Calculated properties

We ran r²SCAN on ZrVC2 (space group R-3m) and found that its electronic DOS in a window of about ±0.2 eV centered on the Fermi energy is 0.435 states/eV per atom and its average band velocity magnitude at E_F is 4.157 10⁵ m/s. When Ga7InSe4S4 (space group Cm) (-1% [010] uniaxial strain) is calculated with PET-OMAD-S+D3(BJ) (machine-learned potential), the volume is 22.1 A^3/atom. When Ru11Mo (space group R32) (+1% [1-100] uniaxial strain) is calculated with GGA-PBE, the calculated energy band gap is 0.00 eV. We ran MACE-MPA-0 (machine-learned potential) on ZrGe2O6 (space group C222) (remark: without LO-TO splitting) and found that its maximum zone-center phonon frequency (no LO-TO splitting) is 871 cm^-1. When SnGe2HfO8 (space group Cmm2) is calculated with PET-MAD-S 1.6 (machine-learned potential), the modulus of rigidity (Hill average) is 119.4 GPa and the E_VRH is 304.0 GPa. We ran LDA on GeSiCSn (space group Cm) (under 20 GPa pressure) and found that its volume is 14.4 A^3/atom. We ran PET-MAD-S 1.6 (machine-learned potential) on ordered Ta0.5Nb0.5Ru3 (space group P4/mmm) and found that its lowest optical-branch frequency at the BZ center (negative for an imaginary mode) is 100.2 cm^-1. When Cd3STe2 (space group I-4m2) ((100) in-plane biaxial strain of +2%, no out-of-plane cell relaxation) is calculated with HSE, the calculated direct band gap is 1.186 eV.